DFT results

Q: What does LDA (VWN) give for the (110) surface of L10 iron platinum (P4/mmm, tetragonal) (9.5 Å thin film)?
A: The N(E) within ~0.2 eV of EF is 0.948 states/eV per atom and the highest spin moment of any atom is 3.054 μ_B.

Q: What does DFT (LDA) give for rutile rhodium dioxide?
A: The N(E) within ~0.2 eV of EF is 0.605 states/eV per atom.